First-principles data

formula & symmetry & system & theory & remark & result \\
\hline
CuAu-ordered GaAlN2 & P-4m2 & electrons & HSE06+SOC & - & highest power factor over relaxation time (with a coefficient of at least 100 microvolt per K, 300 K) 2.2 ×10¹⁰ W/(m K² s); highest power factor over relaxation time (with a coefficient of at least 100 microvolt per K, 600 K) 7.9 ×10¹⁰ W/(m K² s); highest power factor over relaxation time (with a coefficient of at least 100 microvolt per K, 900 K) 33 ×10¹⁰ W/(m K² s) \\
MgHg2CdSe4 & #121 & conduction electrons & r2SCAN+SOC & The undoped crystal's own electrons and holes change the coefficient by 10 μV/K or more up to 10¹⁸ per cm³ at 900 K, and the second set's often at heavier doping and lower temperature too. Those values hang on the gap, and on giving electrons and holes the same relaxation time. r2SCAN usually makes a gap too narrow. HSE06 gives these bands a gap of 1.03 eV & highest power factor over relaxation time (300 K) 1.1 ×10¹⁰ W/(m K² s); highest power factor over relaxation time (600 K) 2.9 ×10¹⁰ W/(m K² s); highest power factor over relaxation time (900 K) 5.4 ×10¹⁰ W/(m K² s) \\
Pd3V2S8 & #164 & conduction electrons & r2SCAN+SOC & The undoped crystal's own electrons and holes change the coefficient by 10 μV/K or more up to 10¹⁸ per cm³ at 900 K, and the second set's often at heavier doping and lower temperature too. Those values hang on the gap, and on giving electrons and holes the same relaxation time. r2SCAN usually makes a gap too narrow. HSE06 gives these bands a gap of 1.71 eV & highest power factor over relaxation time (300 K) 8.5 ×10¹⁰ W/(m K² s); highest power factor over relaxation time (600 K) 18 ×10¹⁰ W/(m K² s); highest power factor over relaxation time (900 K) 26 ×10¹⁰ W/(m K² s) \\
SrCaO2 & I41/amd & electrons & r2SCAN+SOC & - & highest power factor over relaxation time (with a coefficient of at least 100 microvolt per K, 300 K) 10 ×10¹⁰ W/(m K² s) \\